According to RPBE, a single aluminum adatom at a close-packed step of Au(100) (remark: the same calculation in r2SCAN+rVV10 missed its lab check on barriers; a lower route may have been missed; a lower site may have been missed) has an Ea for hopping on the upper terrace of 0.905 eV, a hop barrier for an adatom attached at the step's foot, moving along the step of 0.601 eV, an interlayer hopping barrier Ea, upper step edge → lower terrace of 0.972 eV, a saddle-point energy for hopping down the step relative to the terrace-diffusion saddle point of 0.067 eV, a step-edge exchange barrier for downward transport, referenced to the adatom at the upper edge of 0.826 eV and an excess energy of the exchange-descent transition state over the terrace-diffusion transition state of -0.079 eV.
According to RPBE, a single Ti adatom at an A step (with a square microfacet) of Pd(111) (remark: the same calculation in r2SCAN+rVV10 missed its lab check on barriers; the adatom is metastable, as it's lower once it enters or rearranges the surface; the program warned about an electronic state; the slab's magnetism may be an artefact) has an Ea for hopping on the upper terrace of 0.071 eV, a hop barrier for an adatom attached at the step's foot, moving along the step of 0.629 eV, an interlayer hopping barrier Ea, upper step edge → lower terrace of 1.161 eV, a saddle-point energy for hopping down the step relative to the terrace-diffusion saddle point of 1.089 eV and a step-edge exchange barrier for downward transport, referenced to the adatom at the upper edge of 0.201 eV.
According to RPBE, a single In adatom at an A step (with a square microfacet) of Ru(0001) (remark: the same calculation in r2SCAN+rVV10 missed its lab check on barriers) has an Ea for hopping on the upper terrace of 0.065 eV, a hop barrier for an adatom attached at the step's foot, moving along the step of 0.327 eV, an interlayer hopping barrier Ea, upper step edge → lower terrace of 0.103 eV and a saddle-point energy for hopping down the step relative to the terrace-diffusion saddle point of 0.209 eV.
According to PBEsol, a single Bi adatom at a B step (with a triangular microfacet) of Pt(111) (remark: the same calculation in r2SCAN+rVV10 missed its lab check on barriers) has an Ea for hopping on the upper terrace of 0.252 eV, a hop barrier for an adatom attached at the step's foot, moving along the step of 0.595 eV, an interlayer hopping barrier Ea, upper step edge → lower terrace of 0.589 eV, a saddle-point energy for hopping down the step relative to the terrace-diffusion saddle point of 0.377 eV, a step-edge exchange barrier for downward transport, referenced to the adatom at the upper edge of 0.766 eV and an excess energy of the exchange-descent transition state over the terrace-diffusion transition state of 0.553 eV.
According to RPBE, a single W adatom at an A step (with a square microfacet) of Rh(111) (remark: the same calculation in r2SCAN+rVV10 missed its lab check on barriers; the adatom is metastable, as it's lower once it enters or rearranges the surface) has an Ea for hopping on the upper terrace of 0.412 eV, a hop barrier for an adatom attached at the step's foot, moving along the step of 0.857 eV, an interlayer hopping barrier Ea, upper step edge → lower terrace of 1.278 eV, a saddle-point energy for hopping down the step relative to the terrace-diffusion saddle point of 0.991 eV, a step-edge exchange barrier for downward transport, referenced to the adatom at the upper edge of 0.188 eV and an excess energy of the exchange-descent transition state over the terrace-diffusion transition state of -0.098 eV.
At the PBEsol level, a single Al adatom at a B step (with a triangular microfacet), with W in every second site of its edge, of Al(111) (remark: the same calculation in r2SCAN+rVV10 missed its lab check on barriers; the added element's arrangement is assumed) shows an Ea for hopping on the upper terrace of 0.010 eV, a hop barrier for an adatom attached at the step's foot, moving along the step of 0.978 eV, an interlayer hopping barrier Ea, upper step edge → lower terrace of 0.087 eV and a saddle-point energy for hopping down the step relative to the terrace-diffusion saddle point of -0.424 eV.